CdIn2SnO6 in R3, +3% uniaxial strain along [1-100], other dimensions held
functional: DFT-r2SCAN
static relative permittivity: 13.3

ZnS in R3m, keeping the ZnSe lattice
functional: DFT-PBEsol
static relative permittivity: 11.6
lab value: unstrained ZnS (cubic, F-43m): static permittivity 8.37 (single crystal, 298 K)

K2Zn2STe2 in C2/m
functional: DFT-r2SCAN
static relative permittivity: 10.5

ordered Mg0.2Zn0.8S0.6Te0.4 in Imm2, under uniaxial strain of +1% in the [100] direction
functional: DFT-PBEsol
remark: doubtful
static relative permittivity: 10.0

GeSSe in I212121
functional: DFT-PBEsol
static relative permittivity: 10.4

ordered Rb0.2K0.8F in C2/m
functional: DFT-r2SCAN
static relative permittivity: 5.7

GaIn2Ir3Hf3Mg3 in Imm2
functional: DFT-PBEsol
remark: doubtful
static relative permittivity: 35.9

CdBeSeTe in Cc
functional: DFT-PBEsol
static relative permittivity: 10.6

MgK2SiTe4 in I-4
functional: DFT-PBEsol
static relative permittivity: 12.4

BaIn2O4 in Fd-3m, at 3 GPa
functional: DFT-r2SCAN
static relative permittivity: 10.2

SnAgBaNaS4 in I-4, at a pressure of 2 GPa
functional: DFT-r2SCAN
static relative permittivity: 10.6

Ca2Ta2O7 in C2/m
functional: DFT-r2SCAN
static relative permittivity: 9.3
lab value: Ca2Ta2O7 (monoclinic weberite polytype): static permittivity 22.6 (ceramic, microwave frequency, corrected for porosity)

PtZnLa2O6 in R-3
functional: DFT-PBEsol
static relative permittivity: 30.2

Ca2SnTe3 in Immm
functional: DFT-PBEsol
remark: doubtful
static relative permittivity: 39.1

RhRbTe2 in R-3m
functional: DFT-PBEsol
remark: doubtful
static relative permittivity: 18.9

BiLi2CsBr6 in R-3, (10-10) biaxial strain, ε = -0.5%
functional: DFT-r2SCAN
static relative permittivity: 9.3

SnRaLiNaSe4 in I-4
functional: DFT-r2SCAN
static relative permittivity: 9.6

GaB4AsP3Sb in P1
functional: DFT-r2SCAN
static relative permittivity: 10.7

Al4CdO7 in C2/c
functional: DFT-r2SCAN
static relative permittivity: 9.5

ZnBaOSe in P63mc, keeping the BaZnOS lattice
functional: DFT-r2SCAN
static relative permittivity: 10.1

Cs3SeO4H in P-43m
functional: DFT-PBEsol
static relative permittivity: 7.3

AuKF6 in R-3, keeping the RbAuF6 lattice
functional: DFT-r2SCAN
static relative permittivity: 6.7

VNa3S2Se2 in Fmm2
functional: DFT-PBEsol
remark: doubtful
static relative permittivity: 13.1

SnZnCs2Te4 in I-42m
functional: DFT-PBEsol
remark: doubtful
static relative permittivity: 10.7